We ran r2SCAN meta-GGA on a Ti2PtPdSi2(100) slab (Pmn2_1) (3.8 Å film) and found that its average nearest-neighbor distance is 2.495 angstrom, its separation of the film's two opposite outermost atomic planes is 2.739 angstrom and its shortest interatomic distance d_min is 2.425 angstrom.
We ran DFT (PBEsol) on the (11-20) surface of Zn4SSe2Te (P3m1) (4.0 Å film) and found that its average nearest-neighbor distance is 2.341 angstrom, its separation of the film's two opposite outermost atomic planes is 2.877 angstrom and its shortest interatomic distance d_min is 2.237 angstrom.
We ran DFT (PBE) on the (110) surface of pyrite-type ZnSe2 (Pa-3) (9.0 Å film) and found that its average nearest-neighbor distance is 2.449 angstrom, its separation of the film's two opposite outermost atomic planes is 8.930 angstrom and its shortest interatomic distance d_min is 2.385 angstrom.
We ran DFT (PBEsol) on an iron selenide(10-10) slab (P6_3/mmc) (6.4 Å film) and found that its average nearest-neighbor distance is 2.417 angstrom, its separation of the film's two opposite outermost atomic planes is 5.278 angstrom and its shortest interatomic distance d_min is 2.382 angstrom.
We ran DFT (PBE) on a rutile vanadium dioxide(100) slab (P4_2/mnm) (4.6 Å film) and found that its average nearest-neighbor distance is 1.800 angstrom, its separation of the film's two opposite outermost atomic planes is 4.186 angstrom and its shortest interatomic distance d_min is 1.796 angstrom.
When a rutile hafnium oxide(001) slab (P4_2/mnm) (14.6 Å film) is calculated with DFT (PBE), the average nearest-neighbor distance is 2.024 angstrom, the separation of the film's two opposite outermost atomic planes is 12.92 angstrom and the shortest interatomic distance d_min is 1.938 angstrom.
When a trigonal dititanium carbide(11-20) slab (R-3m) (7.7 Å film) is calculated with DFT (PBE), the average nearest-neighbor distance is 2.065 angstrom, the separation of the film's two opposite outermost atomic planes is 6.136 angstrom and the shortest interatomic distance d_min is 2.015 angstrom.
When the (100) surface of HfZr3N4 (Imm2) (4.7 Å film) is calculated with r2SCAN meta-GGA, the average nearest-neighbor distance is 2.112 angstrom, the separation of the film's two opposite outermost atomic planes is 3.025 angstrom and the shortest interatomic distance d_min is 2.045 angstrom.